DFT results

compound & symmetry & case & method & substitution energy [eV] \\
\hline
ZrCu2Ga & Fm-3m & Si substituting for Ga, 1 in 8 & PET-OMAD-S (machine-learned potential) & 0.29 \\